Computed values

Calculations on trimethylsilyl chloride adsorbed on the bare (100) surface of ZrN (undissociated, 0.73 molecules/nm²) with rev-vdW-DF2 (remark: the program warned about an electronic state; at best metastable, as a reacted form is lower in r2SCAN+rVV10) yield a shortest Cl_ads–Zr_surf bond distance of 2.89 Å.

With r²SCAN+rVV10, we obtain for rutile TiO2 with 1 Lu for Ti and 1 interstitial H in 16 formula units (lowest arrangement found, stress-free, space group P1) (remark: not checked against measurements; the rutile cell can't hold a distortion that may lower it) an effective coordination number (ECoN) of Lu of 6, a maximum lutetium offset with respect to its site in the ideal structure of 0.02 Å, a maximum oxygen offset with respect to its site in the ideal structure of 0.23 Å, an average length of the bonds to hydrogen of 0.980 Å, a d_min of H bonds of 0.980 Å and an effective coordination number (ECoN) of H of 1.

Calculations on a Ga vacancy with added 3 H near the interface of Al2O3 on As-terminated In0.5Ga0.5As(001) (5.4 Å into the In0.5Ga0.5As from interface 1, the upper As-terminated (001) face of In0.5Ga0.5As against Al2O3) with HISS (remark: one site in one model; not checked against measurements) yield a binding energy relative to 3 free H atoms (positive if bound), Fermi level at the CBM of In₀.₅Ga₀.₅As of 8.26 eV.

Calculations on an unbroken Al-Sn bond near the interface between amorphous Al₂O₃ and SnO(001) (0.7 Å into the SnO from interface 1, total charge 0, reaction: Al-Sn + HCl → Al-Cl + H-Sn) with HSE06+D3(BJ) (remark: one path at one site in one model; not checked against measurements) yield an activation barrier in the forward direction of 1.17 eV, a reverse barrier of 0.82 eV and an energy change of the reaction (products minus reactants) of 0.35 eV.